First-principles data

We ran PBEsol ΔSCF on r²SCAN geometries on the carbon-hydrogen pair (C_O–Hᵢ) in α-aluminium oxide (charge -1, atom: Al with 5 O at 1.87 to 2.09 Å and 1 C at 1.88 Å, 1.9 Å from the defect) (remark: such values missed their lab check, which had only other elements) and found that its core-level Al 2p binding-energy shift (relative to the perfect crystal) is -1.50 eV. When an Al atom (bonded to 5 O at 1.75 to 1.99 Å; 4.0 Å into the amorphous Al2O3 from the electrode's outer plane) in a stack of sandwich of non-crystalline Al₂O₃ between TiN(001) slabs (oxygen content raised by 5.2 atoms per nm²) is calculated with PBEsol ΔSCF on r²SCAN geometries (remark: atoms' shifts narrowly missed their lab check; one small model of the interface; the stack has a lower, rebuilt form; the shift's zero is unsure by a few tenths of an eV; the frozen core made Al's shifts 12% off in test molecules), the core-level Al 2p binding-energy shift (relative to the mean line 3 to 5.5 Å from the metal in the amorphous Al2O3) is -0.28 eV, the initial-state part of the Al 2p shift (relative to the mean line 3 to 5.5 Å from the metal in the amorphous Al2O3) is -0.28 eV and the final-state (screening) part of the Al 2p shift (relative to the mean line 3 to 5.5 Å from the metal in the amorphous Al2O3) is 0.00 eV. We ran PBEsol ΔSCF on r²SCAN geometries on a nitrogen-site vacancy (VN) in wurtzite aluminium nitride (space group P6₃mc, no. 186) (charge +3, atom: Al with 4 N at 1.83 to 2.20 Å and 3 Al at 2.64 Å, 2.6 Å from the defect) (remark: such values missed their lab check, which had only other elements) and found that its core-level Al 2p binding-energy shift (relative to the perfect crystal) is 1.69 eV. When an Al atom (bonded to 4 O at 1.76 to 1.85 Å; 4.3 Å into the amorphous Al2O3 from the interface) in a stack of amorphous Al2O3 on bixbyite In2O3(001) is calculated with PBEsol ΔSCF on HSE06 geometries (remark: atoms' shifts narrowly missed their lab check; one small model of the interface; the frozen core made Al's shifts 12% off in test molecules), the core-level Al 2p binding-energy shift (relative to the mean line inside the amorphous Al2O3) is 0.38 eV, the initial-state part of the Al 2p shift (relative to the mean line inside the amorphous Al2O3) is 0.35 eV and the final-state (screening) part of the Al 2p shift (relative to the mean line inside the amorphous Al2O3) is 0.03 eV. When an Al atom (bonded to 4 O at 1.74 to 1.82 Å; 4.7 Å from the defect's centre; 1.9 Å into the amorphous Al2O3 from the interface) at interstitial H (charge +1; 1.9 Å into the amorphous SiO2 from the interface) in a stack of amorphous Al2O3 on amorphous SiO2 is calculated with PBEsol ΔSCF on HSE06 geometries (remark: atoms' shifts narrowly missed their lab check; one small model of the interface; the frozen core made Al's shifts 12% off in test molecules), the core-level Al 2p binding-energy shift (relative to the mean line inside the amorphous Al2O3 without the defect) is 0.68 eV, the initial-state part of the Al 2p shift (relative to the mean line inside the amorphous Al2O3 without the defect) is 0.56 eV and the final-state (screening) part of the Al 2p shift (relative to the mean line inside the amorphous Al2O3 without the defect) is 0.12 eV. When an Al atom (bonded to 3 N at 1.89 to 1.98 Å and 1 Ga at 2.68 Å; 1.8 Å from the defect's centre; 6.2 Å into the Al0.25Ga0.75N from the interface at the Ga face (0001) of Al0.25Ga0.75N) at an N vacancy (charge -1; 6.1 Å into the Al0.25Ga0.75N from the interface at the N face (000-1) of Al0.25Ga0.75N) in a stack of Al₂O₃ layer on the (0001) surface of Al₀.₂₅Ga₀.₇₅N is calculated with r²SCAN ΔSCF on HSE06 geometries (remark: atoms' shifts narrowly missed their lab check; one small model of the interface; the glass has partly ordered; the frozen core made Al's shifts 12% off in test molecules), the core-level Al 2p binding-energy shift (relative to the same atom without the defect) is -0.62 eV. When an Al atom (bonded to 5 O at 1.80 to 1.93 Å; 3.0 Å into the amorphous Al2O3 from the electrode's outer plane) in a stack of W(110)/a-Al₂O₃/W(110) MIM structure with 6.2 added oxygen atoms per nm² is calculated with LAK ΔSCF on r²SCAN geometries (remark: atoms' shifts narrowly missed their lab check; one small model of the interface; the stack has a lower, rebuilt form; the shift's zero is unsure by a few tenths of an eV; the frozen core made Al's shifts 12% off in test molecules), the core-level Al 2p binding-energy shift (relative to the mean line 3 to 5.5 Å from the metal in the amorphous Al2O3) is -0.53 eV. When an Al atom (bonded to 5 O at 1.83 to 1.95 Å; 1.6 Å from the defect's centre; 0.1 Å into the amorphous ZrO2 from the interface) at an O vacancy (charge +2; 1.7 Å into the amorphous ZrO2 from the interface) in a stack of a-ZrO₂ on a-Al₂O₃ is calculated with r²SCAN ΔSCF on HSE06 geometries (remark: atoms' shifts narrowly missed their lab check; one small model of the interface; includes a wider rearrangement of the stack; the frozen core made Al's shifts 12% off in test molecules; includes this model's interface dipole), the core-level Al 2p binding-energy shift (relative to the mean line inside the amorphous Al2O3 without the defect) is 0.73 eV. When the aluminum-carbon pair (AlSi–CSi) in α-quartz silicon(IV) oxide (charge -1, atom: Al with 4 O at 1.73 to 1.77 Å, part of the defect) is calculated with HSE06 ΔSCF on r²SCAN geometries (remark: such values missed their lab check, which had only other elements), the core-level Al 2p binding-energy shift (relative to Al on Si's site at charge -1) is 0.45 eV.